Computed values

GaNbO4 (space group C2/m), +0.75% uniaxial strain along [100]
functional: GGA-PBEsol
E$_{strain}$: 0.310 meV atom⁻¹
uniaxial stress (tension positive): 1.237 GPa

Ag$_{8}$In$_{2}$SnPbSb$_{4}$ (space group Cmmm, #65)
functional: GGA-PBEsol
formation energy from the elements: 0.14 eV atom⁻¹

YIn$_{2}$As$_{3}$ (space group I4/mmm, #139)
functional: SevenNet-l3i5 (machine-learned potential)
volume: 24.4 Å3/atom

Pu$_{2}$O$_{2}$S (plutonium(III) oxysulfide) (space group P-3m1, #164), +2.4% uniaxial strain along [0001]
functional: optPBE-vdW
lowest optical phonon frequency at Γ (imaginary shown as negative): 75.43 1/cm

C$_{7}$H$_{4}$Br$_{2}$O (space group P2$_{1}$/m, #11), +1.5% biaxial strain in the (010) plane
functional: DFT-LDA
directional harmonic mean hole mass ⟨1/m$_{h}$*⟩⁻¹: 1.556 m_0

Hg$_{3}$Zn$_{5}$S$_{5}$Se$_{3}$ (space group P3m1, #156), +1% biaxial strain in the (0001) plane, other dimensions held
functional: GGA-PBEsol
E$_{strain}$: 1.677 meV atom⁻¹
average in-plane stress (tensile positive): 1.331 GPa

Lu$_{3}$IrCo$_{2}$ (space group P-3m1, #164)
functional: PBEsol+DMFT
max. long-lived d moment (PM state): 0.494 μB
largest instantaneous d-shell moment m$_{inst}$: 1.486 μB
quasiparticle mass renormalisation: 1.756

Sc$_{2}$FeGa$_{4}$Ge$_{2}$ (space group I4/mmm, #139)
functional: r²SCAN
average DOS within approximately ±0.2 eV of the Fermi level: 0.359 states/eV per atom
G$_{Hill}$: 49.02 GPa
Young's modulus (Voigt–Reuss–Hill average): 126.1 GPa
C$_{11}$: 171.6 GPa
C$_{12}$: 40.78 GPa
C$_{13}$: 71.18 GPa

ThSe2 (space group P4/nmm)
functional: HSE
remark: doubtful
calculated electronic band gap: 0.60 eV

CoP$_{2}$O$_{6}$ (cobalt metaphosphate) (space group P-31m, #162), on the lattice of CoAs2O6
functional: HSE
calculated electronic band gap: 5.00 eV

Zr$_{4}$NiSi$_{4}$ (space group C2/m, #12)
functional: GGA-PBEsol
volume: 16.4 Å3/atom

SrSn$_{2}$NiF$_{8}$ (space group P2/m, #10)
functional: HSE
remark: doubtful: it includes the strain energy of another functional's geometry
formation energy from the elements: -2.65 eV atom⁻¹

Rh$_{3}$Zn$_{2}$As (space group P-3m1, #164)
functional: GGA-PBEsol
volume: 13.5 Å3/atom

Cd$_{6}$HgS$_{7}$ (space group R3m, #160)
functional: HSE
calculated electronic band gap: 1.60 eV

Li₂LuMnSe₄ (space group P2/m, no. 10)
functional: GGA-PBEsol
net magnetization: 0.50 μB per atom

La$_{2}$PdAuAg$_{4}$ (space group P1, #1), P1 order with 67% unlike pairs
functional: SOGGA
calculated electronic band gap: 0.00 eV

Be2Si2P3Sb (space group C2)
functional: GLLB-SC
conduction-band effective mass: 0.29 m_0

Ti$_{2}$FeCo (space group P4/mmm, #123)
functional: PBEsol+DMFT
max. long-lived d moment (PM state): 0.353 μB
largest instantaneous d-shell moment m$_{inst}$: 1.673 μB
quasiparticle mass renormalisation: 1.471

CaAs2O4 (space group I4/mmm)
functional: SCAN
volume: 12.8 Å3/atom

TiWO$_{5}$ (space group Pmc2$_{1}$, #26), -0.75% uniaxial strain along [100]
functional: PET-OMAD-S (machine-learned potential)
volume: 15.8 Å3/atom

TiCoNiAl (space group P4$_{2}$22, #93)
functional: HSE
calculated electronic band gap: 0.00 eV

Li$_{2}$HfBr$_{6}$ (space group P-31m, #162)
functional: MACE-MPA-0+D3(BJ) (machine-learned potential)
remark: without LO-TO splitting
highest phonon wavenumber at q = 0 (without LO–TO splitting): 304 1/cm

Co$_{5}$NiIn$_{6}$ (space group Cmmm, #65)
functional: r²SCAN
calculated electronic band gap: 0.00 eV

MgZn$_{4}$SSe$_{4}$ (space group R3m, #160)
functional: mBEEF
remark: doubtful: it includes the strain energy of another functional's geometry
formation energy from the elements: -0.88 eV atom⁻¹